Calculations on BaPdAgBiSb (P4/nmm, No. 129) (1 + 1 superlattice) with v2-sregTM yield a density of states within about 0.4 eV of the Fermi level of 0.390 states/eV per atom.
With DFT (r2SCAN), we obtain for TaFe₂Ni₂Zn (Imm2, No. 44) (1 + 1 superlattice) a density of states within about 0.4 eV of the Fermi level of 0.782 states/eV per atom, a spin polarisation near the Fermi level of -30.99 % and a largest spin moment on one atom of 2.582 μB.
Calculations on BaAg2As2 (I4/mmm) with SCAN yield a density of states within about 0.4 eV of the Fermi level of 0.335 states/eV per atom.
Calculations on Cs5KSbAs (P3m1) (2 + 2 superlattice) with TM yield a density of states within about 0.4 eV of the Fermi level of 0.644 states/eV per atom.
With hybrid DFT (HSE06), we obtain for A15 Nb₃Sn a density of states within about 0.4 eV of the Fermi level of 0.976 states/eV per atom.
With DFT-PBEsol, we obtain for ZrNiCuAl (P-3m1, No. 164) a density of states within about 0.4 eV of the Fermi level of 0.537 states/eV per atom.
Calculations on BaMg₂AuCd (I4mm, No. 107) with WC yield a density of states within about 0.4 eV of the Fermi level of 0.649 states/eV per atom.
With DFT (r2SCAN), we obtain for NbRuO₄ (Cmmm, No. 65) (1 + 1 superlattice) a density of states within about 0.4 eV of the Fermi level of 0.644 states/eV per atom.
Calculations on Ni₃Pd₃Cd₂ (P-6m2, No. 187) (1 + 1 superlattice) with DFT-PBEsol yield a density of states within about 0.4 eV of the Fermi level of 1.111 states/eV per atom, a spin polarisation near the Fermi level of -41.00 % and a largest spin moment on one atom of 0.526 μB.
With AM05, we obtain for Mo₂SiP (P2₁/c, No. 14) (2 + 2 superlattice) (remark: doubtful: the average over energy may be far from the value at the Fermi level itself, and can even change the other way) a density of states within about 0.4 eV of the Fermi level of 0.528 states/eV per atom.
Calculations on Hf₂GaC (R-3m, No. 166) with WC yield a density of states within about 0.4 eV of the Fermi level of 0.304 states/eV per atom.
Calculations on W₂Ag₂CuAl₃ (P4mm, No. 99) with OFR2 (remark: doubtful: the average over energy may be far from the value at the Fermi level itself, and can even change the other way) yield a density of states within about 0.4 eV of the Fermi level of 0.594 states/eV per atom.
With DFT (r2SCAN), we obtain for Co₄Al₄GaGe (P-3m1, No. 164) (2 + 2 superlattice) a density of states within about 0.4 eV of the Fermi level of 0.657 states/eV per atom.
Calculations on Li₄Ag (I4/m, No. 87) with DFT-PBEsol yield a density of states within about 0.4 eV of the Fermi level of 0.380 states/eV per atom.
With DFT (r2SCAN), we obtain for Ba₂Ca₂Mg₃Cd (Cmm2, No. 35) (2 + 2 superlattice) a density of states within about 0.4 eV of the Fermi level of 0.847 states/eV per atom.
With HSE03, we obtain for Zr₃Ta₃Al₂ (R32, No. 155) a density of states within about 0.4 eV of the Fermi level of 1.015 states/eV per atom.